{"compound": "(101)-oriented alpha-cristobalite SiO2 with 4.9 Q3 Si-OH surface sites per nm²", "system": "band of the Si-O stretch of O bonded to Hf and Si (mixed with the Hf-O stretch of O bonded to Hf and Si; motion of the slab's own bonds; one mode per cell) at the reacting site after the step O-H* + HfCp(NMe2)3 → O-Hf(C5H5)(NMe2)2* + HNMe2, computational cell 1.6 nm² in area", "method": "DFT (PBEsol)", "remark": "not checked against measurements; the product may have lower forms", "per-cell infrared absorption intensity for light polarized normal to the surface [km/mol]": 150}